B2 In3 P4 Sb1 (space group R3m) | hybrid DFT (HSE06) | density of electronic states g(E) within roughly 0.2 eV on either side of the Fermi level: 0.191 states/eV per atom
F6 Na1 Rb2 Zn1 (space group Fm-3m) | MS-PBEl (remark: doubtful: the average over energy may be far from the value at the Fermi level itself, and can even change the other way) | density of electronic states g(E) within roughly 0.2 eV on either side of the Fermi level: 0.863 states/eV per atom
MoIr3 (space group P63/mmc) | DFT-LDA | density of electronic states g(E) within roughly 0.2 eV on either side of the Fermi level: 0.599 states/eV per atom
Al1 Ca1 Zn2 (space group R-3m) | r2SCAN+D3(BJ) | density of electronic states g(E) within roughly 0.2 eV on either side of the Fermi level: 0.398 states/eV per atom | average vF: 7.557 10⁵ m/s
MgGa (space group Pm-3m) | MS-PBEl | density of electronic states g(E) within roughly 0.2 eV on either side of the Fermi level: 0.345 states/eV per atom | average vF: 15.00 10⁵ m/s
Au2Al3 (space group P-3m1) | DFT-LDA | density of electronic states g(E) within roughly 0.2 eV on either side of the Fermi level: 0.279 states/eV per atom
C15 Be2Cu | SCAN | density of electronic states g(E) within roughly 0.2 eV on either side of the Fermi level: 0.142 states/eV per atom
Ti2WAl5 (space group Pmmm) | DFT (PBEsol) | density of electronic states g(E) within roughly 0.2 eV on either side of the Fermi level: 0.602 states/eV per atom | Voigt–Reuss–Hill shear modulus: 74.37 GPa | modulus of elasticity (Hill average): 187.9 GPa | VRH Poisson's ratio: 0.264 | longitudinal sound velocity vl (polycrystalline): 6.430 km s⁻¹ | S-wave velocity of the polycrystalline material: 3.643 km s⁻¹
L12 CrPd3 | MVS (remark: not the ground state) | density of electronic states g(E) within roughly 0.2 eV on either side of the Fermi level: 1.525 states/eV per atom | average vF: 2.443 10⁵ m/s | degree of spin polarisation around EF: 54.77 % | max. atomic spin moment ms: 3.568 Bohr magnetons
Pd2 Zn1 Zr1 (space group P6_3/mmc) | DFT (PBEsol) | density of electronic states g(E) within roughly 0.2 eV on either side of the Fermi level: 0.537 states/eV per atom | Voigt–Reuss–Hill shear modulus: 48.43 GPa | modulus of elasticity (Hill average): 131.9 GPa | C11: 230.0 GPa | C12: 134.4 GPa | C13: 110.4 GPa
Cu3Al (space group I4/mmm) | OFR2 | density of electronic states g(E) within roughly 0.2 eV on either side of the Fermi level: 0.309 states/eV per atom | average vF: 9.451 10⁵ m/s
BaLa2Mn (space group R3m) | DFT-LDA (remark: doubtful: it relaxed to a cell whose proportions differ from the given one's by over 8%) | density of electronic states g(E) within roughly 0.2 eV on either side of the Fermi level: 1.312 states/eV per atom | average vF: 2.016 10⁵ m/s | max. atomic spin moment ms: 0.000 Bohr magnetons
SrGaB2O6 (space group R-3), +1% biaxial strain in the (0001) plane, other dimensions held | DFT (r2SCAN) | density of electronic states g(E) within roughly 0.2 eV on either side of the Fermi level: 0.746 states/eV per atom | E_strain: 2.348 meV atom⁻¹ | average in-plane stress (σxx + σyy)/2 (tensile > 0): 3.048 GPa
Hf1 Ir2 Sc1 (space group Cmmm) | optB88-vdW | density of electronic states g(E) within roughly 0.2 eV on either side of the Fermi level: 0.533 states/eV per atom | average vF: 5.118 10⁵ m/s
Al4 Pt1 (space group R-3m) | DFT (PBEsol) | density of electronic states g(E) within roughly 0.2 eV on either side of the Fermi level: 0.385 states/eV per atom
In1 Pt1 Rh2 (space group I4/mmm) | DFT-LDA | density of electronic states g(E) within roughly 0.2 eV on either side of the Fermi level: 1.272 states/eV per atom | average vF: 2.215 10⁵ m/s
C4 Nb2 Ru1 W1 (space group P3m1) | hybrid DFT (HSE06) | density of electronic states g(E) within roughly 0.2 eV on either side of the Fermi level: 0.319 states/eV per atom
Cr1 Mn1 Nb2 (space group Fm-3m) | DFT (PBEsol) | density of electronic states g(E) within roughly 0.2 eV on either side of the Fermi level: 0.795 states/eV per atom | average vF: 4.008 10⁵ m/s | Voigt–Reuss–Hill shear modulus: 85.56 GPa | modulus of elasticity (Hill average): 228.4 GPa | C11: 419.7 GPa | C12: 135.5 GPa
Cr1 Mo1 V2 (space group F-43m), -1.5% isotropic strain within the (001) plane | DFT-LDA | density of electronic states g(E) within roughly 0.2 eV on either side of the Fermi level: 0.768 states/eV per atom | average vF: 5.483 10⁵ m/s | E_strain: 8.786 meV atom⁻¹ | average in-plane stress (σxx + σyy)/2 (tensile > 0): -7.310 GPa
TaVN (space group P31m) | rSCAN | density of electronic states g(E) within roughly 0.2 eV on either side of the Fermi level: 0.399 states/eV per atom
Al2 Fe3 Ge1 (space group P4/mmm) | DFT (r2SCAN) (remark: doubtful: it relaxed to a cell whose proportions differ from the given one's by over 8%) | density of electronic states g(E) within roughly 0.2 eV on either side of the Fermi level: 0.735 states/eV per atom | degree of spin polarisation around EF: -54.75 % | C11: 55.35 GPa | C12: 177.6 GPa | C13: 53.97 GPa | C33: 246.8 GPa
TiRhPtAu (space group Pmmm) | r2SCAN+SOC (remark: doubtful: the average over energy may be far from the value at the Fermi level itself, and can even change the other way) | density of electronic states g(E) within roughly 0.2 eV on either side of the Fermi level: 0.340 states/eV per atom
Ni4 W1 (space group R-3m), at the lattice parameters of WPd4 | AM05 | density of electronic states g(E) within roughly 0.2 eV on either side of the Fermi level: 1.904 states/eV per atom | degree of spin polarisation around EF: -60.71 % | max. atomic spin moment ms: 0.717 Bohr magnetons
Al1 C1 Sc3 (space group P6_3/mmc), at the lattice parameters of Sc3AlO | HSE12 | density of electronic states g(E) within roughly 0.2 eV on either side of the Fermi level: 0.138 states/eV per atom
A15 Mo3Ir | WC | density of electronic states g(E) within roughly 0.2 eV on either side of the Fermi level: 1.131 states/eV per atom
Ta1 Ti5 (space group P-62m) | HISS (remark: doubtful: differences from other cells or methods may come from unequal k-meshes, smearings or other settings) | density of electronic states g(E) within roughly 0.2 eV on either side of the Fermi level: 0.884 states/eV per atom
Mo6RuCo (space group Pm-3) | HISS | density of electronic states g(E) within roughly 0.2 eV on either side of the Fermi level: 0.501 states/eV per atom | degree of spin polarisation around EF: 13.78 % | max. atomic spin moment ms: 2.374 Bohr magnetons
Ga2 Ni1 Zr6 (space group P-62m), under an applied pressure of 2 GPa | OFR2 | density of electronic states g(E) within roughly 0.2 eV on either side of the Fermi level: 1.103 states/eV per atom
CaCr2As2 (space group P-3m1) | DFT (PBEsol) (remark: not the ground state) | density of electronic states g(E) within roughly 0.2 eV on either side of the Fermi level: 0.756 states/eV per atom | degree of spin polarisation around EF: -5.67 % | Voigt–Reuss–Hill shear modulus: 34.29 GPa | modulus of elasticity (Hill average): 85.73 GPa | C11: 90.86 GPa | C12: 34.37 GPa
hexagonal diplatinum silicide | DFT (PBEsol) | density of electronic states g(E) within roughly 0.2 eV on either side of the Fermi level: 0.191 states/eV per atom
Hf1 Mo1 Ti2 (space group Immm) | LAK | density of electronic states g(E) within roughly 0.2 eV on either side of the Fermi level: 0.994 states/eV per atom | average vF: 3.098 10⁵ m/s
Al1 Au6 Pd1 (space group I4/mmm), at the lattice parameters of MgPdAu6 | LAK | density of electronic states g(E) within roughly 0.2 eV on either side of the Fermi level: 0.273 states/eV per atom